CuFeSe2 (space group P-4m2), on the lattice of MnFeSe2
functional: LDA+SOC
mean density of states in a window of roughly ±0.2 eV centred on E_F: 0.772 states/eV per atom
maximum local spin moment: 2.164 Bohr magnetons
maximum absolute local orbital moment: 0.072 Bohr magnetons